1. bare copper(111) versus amorphous SiO2, OH coverage 4.1 nm⁻², initial uptake of (cyclopentadienyl)tris(dimethylamido)hafnium after the inhibitor pyridine (100 Pa; a full layer wherever it stays), precursor at 10 Pa: transition-state theory on rev-vdW-DF2//r²SCAN+rVV10 (no better than guessing on published processes) (remark: this method missed its lab check on sticking probabilities; first steps on ideal surfaces, not a film's selectivity; one patch of a glass that a learned potential made; the slab has a lower form; this approach missed its lab check on selectivity; uptake on Cu(111) is rough) log10 of the uptake rate ratio of Cu(111) to SiO2 at 150 °C -1.6, log10 of the uptake rate ratio of Cu(111) to SiO2 at 250 °C -2.5, log10 of the uptake rate ratio of Cu(111) to SiO2 at 350 °C -3.1